{"formula": "Sc5VRu6", "sg": "Cmmm", "xc": "DFT-r2SCAN", "DOS(EF) [per eV per atom]": 0.65}
{"formula": "RbMnZrS3", "sg": "Cmcm, orthorhombic", "xc": "DFT-r2SCAN", "DOS(EF) [per eV per atom]": 0.22}
{"formula": "CoNi4Zn5", "sg": "P4/mmm, tetragonal", "xc": "DFT-r2SCAN", "DOS(EF) [per eV per atom]": 0.31}
{"formula": "Y2AuZn4Al3", "sg": "P-4m2", "xc": "DFT-r2SCAN", "DOS(EF) [per eV per atom]": 0.35}
{"formula": "Cu4Te2SeS", "sg": "I-42m, tetragonal", "xc": "DFT-r2SCAN", "DOS(EF) [per eV per atom]": 0.62}
{"formula": "SnSb2Te4", "sg": "Cmcm, orthorhombic", "xc": "r2SCAN+rVV10", "DOS(EF) [per eV per atom]": 0.005}
{"formula": "Li5ThO5", "sg": "C2/m, monoclinic", "xc": "DFT-r2SCAN", "DOS(EF) [per eV per atom]": 0.25}
{"formula": "Sc5Ge2Se2", "sg": "Cmce, orthorhombic", "xc": "DFT-r2SCAN", "DOS(EF) [per eV per atom]": 0.59}
{"formula": "Mn3Si", "sg": "I4/mmm, tetragonal", "xc": "DFT-r2SCAN", "DOS(EF) [per eV per atom]": 0.40}
{"formula": "VFe5Si4", "sg": "P4/mmm, tetragonal", "xc": "DFT-r2SCAN", "DOS(EF) [per eV per atom]": 0.33}
{"formula": "WMoSi4", "sg": "P4/mmm", "xc": "DFT-r2SCAN", "DOS(EF) [per eV per atom]": 0.067}
{"formula": "CaMgRhIn3", "sg": "Pmma, orthorhombic", "xc": "DFT-r2SCAN", "DOS(EF) [per eV per atom]": 0.35}
{"formula": "Ti4CoNiP2", "sg": "Pm, monoclinic", "xc": "DFT-r2SCAN", "DOS(EF) [per eV per atom]": 0.61}
{"formula": "LuPbH", "sg": "P-6m2, hexagonal", "xc": "DFT-r2SCAN", "DOS(EF) [per eV per atom]": 0.20}
{"formula": "VCrRu", "sg": "Amm2, orthorhombic", "xc": "DFT-r2SCAN", "DOS(EF) [per eV per atom]": 0.68}
{"formula": "Ba3Ag2Zn3", "sg": "Cmcm, orthorhombic", "xc": "DFT-r2SCAN", "DOS(EF) [per eV per atom]": 0.76}